ordered Zr₀.₅Ti₀.₅Si₀.₅Ge₀.₅ (Pm), -1.6% strain applied along the [010] axis; PBEsol; a-axis lattice constant 5.214 angstrom; lattice constant b 3.665 angstrom; cell parameter along the c axis 13.71 angstrom; mass per unit volume 6.081 g/cm³; average nearest-neighbor distance ⟨dNN⟩ 2.551 angstrom; minimum distance from Ti to its nearest neighbors 2.567 angstrom
B-beta cesium tin iodide; PBE; a-axis lattice constant 8.755 angstrom; cell parameter along the c axis 6.392 angstrom; mass per unit volume 4.286 g/cm³; average nearest-neighbor distance ⟨dNN⟩ 3.342 angstrom [experiment: a = 8.718, c = 6.191 Å (tetragonal perovskite, 350 K)]